Calculations on V_Al–V_Li complex in cubic Al3Li (space group Pm-3m) with RPBE (remark: the same calculation in r2SCAN missed its lab check on diffusion in compounds; its lowest form is 2 × Li vacancy plus Li on Al's site) yield a saddle-point energy relative to the unreconstructed defect of 0.44 eV.